Computed values

PET-OMAD-S (machine-learned potential) run on AgSbS2 (space group P2/c) finished: ΔHf = -0.19 eV per atom [expt.: AgSbS2 (phase not stated): formation enthalpy = -103 kJ/mol, or -0.267 eV/atom (298 K, EMF)]